Simulation summary

1. Ba1 P2 Sn1 (I-42d): r²SCAN+rVV10 shifted to the HSE06 gap refractive index for 589 nm light polarised normal to the c axis 3.76, RI at 589 nm (along c) 3.26
2. Fr2PbBr2Cl2 (I4/mmm): r²SCAN+rVV10 shifted to the HSE06 gap refractive index for 589 nm light polarised normal to the c axis 1.92, RI at 589 nm (along c) 1.93
3. Ac2ZrN2S2 (I4/mmm): r²SCAN shifted to the HSE06 gap refractive index for 589 nm light polarised normal to the c axis 2.87, RI at 589 nm (along c) 2.79
4. Br6 Hg1 Np1 Sr1 (P312): r²SCAN+rVV10 shifted to the HSE06 gap refractive index for 589 nm light polarised normal to the c axis 1.94, RI at 589 nm (along c) 1.89
5. F8 Hg2 Rb1 Sc1 (P-1): r²SCAN shifted to the HSE06 gap n (λ = 589 nm, E at 28° to a) 1.54, index of refraction at 589 nm along a principal axis tilted 36° from b 1.58, index of refraction at 589 nm for light polarized 37° from the c-axis 1.63
6. Cr2 Eu1 Na1 O8 (I-4m2): r²SCAN shifted to the HSE06 gap refractive index for 589 nm light polarised normal to the c axis 2.01, RI at 589 nm (along c) 2.16
7. BaThBr6 (Pmma): r²SCAN+rVV10 shifted to the HSE06 gap n (E ∥ a, λ = 589 nm) 2.08, refractive index n<sub>b</sub> at 589 nm 2.12, RI at 589 nm (along c) 2.06
8. NaIF4 (I4/mcm): r²SCAN shifted to the HSE06 gap refractive index for 589 nm light polarised normal to the c axis 1.63, RI at 589 nm (along c) 1.80